1. trigonal ZnCuCo8Ta9Ge8 (space group P31m, #157), temperature: 300: Boltzmann equation in PET-MAD, on a structure that the potential relaxed and DFT didn't average phonon thermal conductivity at 300 K from Boltzmann transport with an ML potential 14.55 W/(m K), lattice thermal conductivity along the most conductive direction at 300 K from the Boltzmann transport equation with a machine-learned potential 14.66 W/(m K), smallest principal value of the MLIP-based BTE lattice thermal conductivity tensor at 300 K 14.31 W/(m K), κph anisotropy ratio (max/min, 300 K, MLFF + BTE) 1.02, average lattice thermal conductivity without isotope scattering at 300 K from the Boltzmann transport equation with a machine-learned interatomic potential 14.66 W/(m K), average fractional linewidth Γ/ω at T = 300 K from the phonon BTE with an ML potential 0.53 %
2. tetragonal BiLa2Sb (space group P4/mmm, #123), temperature: 300: Boltzmann equation in PET-MAD, on a structure that the potential relaxed and DFT didn't average phonon thermal conductivity at 300 K from Boltzmann transport with an ML potential 7.22 W/(m K), lattice thermal conductivity along the most conductive direction at 300 K from the Boltzmann transport equation with a machine-learned potential 7.61 W/(m K), smallest principal value of the MLIP-based BTE lattice thermal conductivity tensor at 300 K 6.46 W/(m K), κph anisotropy ratio (max/min, 300 K, MLFF + BTE) 1.18, average lattice thermal conductivity without isotope scattering at 300 K from the Boltzmann transport equation with a machine-learned interatomic potential 7.23 W/(m K), average fractional linewidth Γ/ω at T = 300 K from the phonon BTE with an ML potential 1.04 %
3. cubic MgLu2O4 (space group Fd-3m, #227), temperature: 300: Boltzmann equation in PET-OMat, on a structure that the potential relaxed and DFT didn't average phonon thermal conductivity at 300 K from Boltzmann transport with an ML potential 12.47 W/(m K), lattice thermal conductivity along the most conductive direction at 300 K from the Boltzmann transport equation with a machine-learned potential 12.47 W/(m K), smallest principal value of the MLIP-based BTE lattice thermal conductivity tensor at 300 K 12.47 W/(m K), κph anisotropy ratio (max/min, 300 K, MLFF + BTE) 1.00, average lattice thermal conductivity without isotope scattering at 300 K from the Boltzmann transport equation with a machine-learned interatomic potential 12.50 W/(m K), average fractional linewidth Γ/ω at T = 300 K from the phonon BTE with an ML potential 2.01 %
4. orthorhombic ZnMgNBr (space group Pbca, #61), temperature: 300: Boltzmann equation in PET-MAD, on a structure that the potential relaxed and DFT didn't average phonon thermal conductivity at 300 K from Boltzmann transport with an ML potential 1.79 W/(m K), lattice thermal conductivity along the most conductive direction at 300 K from the Boltzmann transport equation with a machine-learned potential 1.89 W/(m K), smallest principal value of the MLIP-based BTE lattice thermal conductivity tensor at 300 K 1.67 W/(m K), κph anisotropy ratio (max/min, 300 K, MLFF + BTE) 1.13, average lattice thermal conductivity without isotope scattering at 300 K from the Boltzmann transport equation with a machine-learned interatomic potential 1.83 W/(m K), average fractional linewidth Γ/ω at T = 300 K from the phonon BTE with an ML potential 2.31 %